Computed values

Within HSE, TiMoZn4 in F-43m is found to have a calculated energy gap of 0.00 eV.